{"formula": "VCsF4", "sg": "P2/c", "case": "at 300 K", "xc": "r²SCAN+U", "upper cut-off frequency enclosing 50% of the integrated spectral thermal conductivity κ(ω) [cm^-1]": 119, "upper cut-off frequency enclosing 90% of the integrated spectral thermal conductivity κ(ω) [cm^-1]": 386}